| Formula | Symmetry | System | Method | Remark | Result | experimental value |
|---|---|---|---|---|---|---|
| cubic cadmium difluoride | - | - | r2SCAN | - | ω_max 407 cm^-1; highest LO phonon frequency at Γ 388 cm^-1; first moment of the normalized phonon density of states 225 cm^-1; θD (from mean phonon frequency) 432 K; maximum phonon gap 0 cm^-1; energy of zero-point lattice vibrations 41.8 meV per atom | zone-centre LO phonon = 380 cm⁻¹ (fluorite, 298 K), Debye temperature = 317 K (CaF2 type, 298 K, diffraction, X-ray Debye-Waller factors) |
| orthorhombic hafnium diarsenide | Pnma | hole transport | r2SCAN + spin-orbit coupling | The undoped crystal's own electrons and holes change the coefficient by 10 μV/K or more up to 10²⁰ per cm³ at 300 K, up to 10²⁰ at 600 K and up to 10²¹ at 900 K, and the second set's often at heavier doping and lower temperature too. Those values, of which some even have their sign reversed, hang on the overlap, and on giving electrons and holes the same relaxation time. r2SCAN can close a real gap | maximum power factor divided by relaxation time at 300 K 2.6 ×10¹⁰ W/(m K² s); maximum power factor divided by relaxation time at 600 K 7.3 ×10¹⁰ W/(m K² s); maximum power factor divided by relaxation time at 900 K 12 ×10¹⁰ W/(m K² s) | - |
| monoclinic lanthanum scandium rhodium oxide (La₂ScRhO₆) | P2₁/c | hole transport | r2SCAN + spin-orbit coupling | The holes are so heavy that they may hop rather than move in bands, which the calculation assumes | maximum power factor divided by relaxation time at 300 K 9.5 ×10¹⁰ W/(m K² s); maximum power factor divided by relaxation time at 600 K 14 ×10¹⁰ W/(m K² s); maximum power factor divided by relaxation time at 900 K 15 ×10¹⁰ W/(m K² s) | - |
| rhombohedral magnesium platinum fluoride (MgPtF₆) | R3̄ | - | r2SCAN | - | theoretical smallest same-k valence-to-conduction gap with SOC 2.92 eV | - |